Computed values

Crystal & Symmetry & Method & E$_{f}$ [eV atom⁻¹] & lab value \\
\hline
La$_{2}$(SO$_{4}$)(SeO$_{3}$)$_{2}$ & C2/c & r2SCAN meta-GGA & -2.2 & - \\
MgCN$_{2}$ & R$\bar{3}$m & r2SCAN+rVV10 & -0.8 & formation enthalpy = -252.3 kJ/mol \\
Sc$_{3}$TiB$_{8}$ & P6/mmm & r2SCAN meta-GGA & -0.9 & - \\
PtO$_{2}$ & Pbcn & r2SCAN meta-GGA & -0.6 & PtO2 (phase not stated): formation enthalpy = -134 kJ/mol (298 K) \\
V6SiAs & Pm-3 & r2SCAN+rVV10 & -0.5 & - \\
Mg$_{3}$InH$_{2}$ & P4mm & r2SCAN meta-GGA & -0.1 & - \\
Sn16Te7O40 & P1 & r2SCAN+rVV10 & -1.7 & - \\
hexagonal HoCo3B2 & P6/mmm, hexagonal & DFT (PBEsol) & -0.6 & - \\
TaW3N & P4/nmm & r2SCAN meta-GGA & -0.5 & - \\
FeTeO3 & Pnma & r2SCAN+U & -1.3 & - \\
Th4C3Sb & R-3m & r2SCAN meta-GGA & -0.6 & - \\
SrPbHg6Ti8O24 & R3 & r2SCAN meta-GGA & -2.3 & - \\